Compound & Symmetry & System & Method & Calculated band gap [eV] \\
\hline
AgMnSe2 (11-20) surface & P-3m1 & 7.5 Å thick film & r2SCAN & 0.0 \\
AlCNb3 & Cmcm & - & r2SCAN & 0.0 \\